When Sr3ZrAl2O9 (P-3m1, trigonal) is calculated with DFT-r2SCAN, the heat of formation is -3.08 eV/atom.